- TiFe2Rh, (110) slab, about 8 Å thick, with Os for the outermost Fe: DFT (r2SCAN) total magnetic moment per atom 0.79 μB per atom
- (110) Y2CuGa surface [Fm-3m, cubic], 12.3 Å film: DFT (PBEsol) E_vac − E_F 3.54 eV
- Cd6STe5 [C222, orthorhombic], neutral Te vacancy (V_Te) (site 1 of 3), 24-atom cell: DFT (r2SCAN) mean outward relaxation of the nearest neighbours around the defect -0.074 Å, maximum host-atom displacement Δr_max 1.042 Å
- (001) Nb2WMo8 surface [C2/m, monoclinic], 20.4 Å film: DFT (r2SCAN) DOS near E_F (about ±0.2 eV) 0.658 states/eV per atom
- Zr3Ir2AuAl3 [P-62m], (10-10) surface, 18.9 Å film: PET-MAD-S 1.6 (machine-learned potential) surface energy 2.23 J/m2
- Mg2Ga3AlO8 [C2/m]: hybrid DFT (HSE06) computed maximum gap around the Fermi energy 4.909 eV, computed energy of the lowest unoccupied state relative to the highest occupied state 4.909 eV
- GaAl5P3Sb3 [Pmm2, orthorhombic]: DFT-LDA (remark: doubtful: it includes the strain energy of another functional's geometry) formation energy -0.33 eV/atom
- Cu3AsS4 [P-43m, cubic]: optB86b-vdW DOS near E_F (about ±0.4 eV) 0.375 states/eV per atom
- YSeO3F [P21/c], (001) surface, 10.6 Å film: DFT (r2SCAN) ionization potential 7.55 eV
- (100) ZrNi5B2 surface [Immm, orthorhombic], 8.4 Å film: DFT (r2SCAN) average nearest-neighbor distance 2.074 Å, vertical distance between the film's topmost and bottommost nuclei 6.846 Å, shortest interatomic distance 1.975 Å
- (010) In2AlAs2Sb surface [Cm, monoclinic], 10.8 Å film: HSE12 electron affinity (EA) 3.79 eV
- (110) MoPd8 surface [I4/mmm, tetragonal], 11.6 Å film: DFT (r2SCAN) surface energy 1.59 J/m2
- Ge4Si11C [Cm, monoclinic], neutral Si vacancy (V_Si) (site 5 of 11), 32-atom cell: DFT (PBEsol) DOS near E_F (about ±0.4 eV) 0.180 states/eV per atom
- Sc4ZrNi2Bi [Fmmm, orthorhombic], Ag substitutional on Bi (Ag_Bi), 1 in 4: hybrid DFT (HSE06) substitution energy 1.35 eV
- Mn5Si3-type Zr5Si3 [P63/mcm], Sn substituting for Si, 1 in 12: DFT (PBEsol) DOS near E_F (about ±0.4 eV) 0.535 states/eV per atom
- BaIn4Ge2 [P42/mnm], (001) surface, 6.7 Å film: hybrid DFT (HSE06) E_vac − E_F 3.85 eV
- Hf2MoPd [Fm-3m, cubic]: mTASK computed band gap E_g 0.00 eV
- V2Sn2S3Se5, neutral S vacancy (Vac_S) (site 2 of 3) in a sheet, 36-atom cell: DFT (PBEsol) net spin magnetization integrated over the cell 1.954 μ_B, maximum local spin moment 0.644 μ_B
- (10-10) Pt3Pd2Zn4 surface [P-3m1, trigonal], 11.1 Å film: DFT (r2SCAN) average nearest-neighbor distance 2.549 Å, vertical distance between the film's topmost and bottommost nuclei 9.858 Å, shortest interatomic distance 2.495 Å
- HfVSe3Te [Cm], sheet, 2 layers: HSE06+D3(BJ) total magnetic moment per atom 0.25 μB per atom
- (10-10) Ni2AgIn surface [P-3m1, trigonal], 10.2 Å film: DFT (r2SCAN) average nearest-neighbor distance 2.491 Å, vertical distance between the film's topmost and bottommost nuclei 8.886 Å, shortest interatomic distance 2.384 Å
- Hf6N5 [C2/m], (110) surface, 4.6 Å film: DFT (r2SCAN) surface energy 2.33 J/m2
- Ga6N3P2As [Pm, monoclinic], neutral P vacancy (V_P) (site 1 of 2), 24-atom cell: r2SCAN+D4 DOS near E_F (about ±0.4 eV) 0.121 states/eV per atom
- NaAuGe [Imm2, orthorhombic], Zn substitutional on Au (Zn_Au), 1 in 8: DFT (PBEsol) substitution energy 0.40 eV